{"formula": "BaCa2F6", "sg": "P-3m1", "case": "P3m1 order with 17% unlike pairs", "xc": "GGA-PBEsol", "volume per atom [Å3/atom]": 15}
{"formula": "In2FeRu", "sg": "#123", "case": "under 6 GPa", "xc": "PW91", "remark": "doubtful", "net magnetization [μB per atom]": 0.5}
{"formula": "beta-germanium nitride", "case": "initial structure: P63", "expt.": "Ge3N4 (phase not stated): static permittivity = 6.5 (film)", "xc": "GGA-PBE", "ε(0)": 10}
{"formula": "manganese molybdate", "sg": "#65", "case": "+1% biaxial strain parallel to (010), zero out-of-plane strain", "xc": "PET-OMat-S (machine-learned potential)", "elastic strain energy [meV/atom]": 11.49, "half-trace of the in-plane stress tensor (compression negative) [GPa]": 4.873}
{"formula": "BiSnSbTe4", "case": "2D slab, biaxial strain ε∥ = +1.5%", "xc": "PBE0@PBE", "electron affinity χ [eV]": 4.3}
{"formula": "Cs2GeI6", "sg": "Fm-3m", "xc": "GGA-PBEsol", "calculated density [g/cm^3]": 5.017, "mean nearest-neighbour distance [angstrom]": 3.039, "cell parameter a [angstrom]": 11.33, "avg. NN distance at the Ge site (6 neighbors) [angstrom]": 2.762}
{"formula": "tungsten disilicide", "sg": "#70", "expt.": "WSi2 (I4/mmm): formation enthalpy = -22.2 kcal/mol (298 K)", "xc": "GGA-PBEsol", "remark": "doubtful: it includes the strain energy of another functional's geometry", "formation energy from the elements [eV atom⁻¹]": 0.0}
{"formula": "GaIn3Te2Se2", "sg": "#22", "xc": "MACE-MPA-0 (machine-learned potential)", "formation energy from the elements [eV atom⁻¹]": -0.3}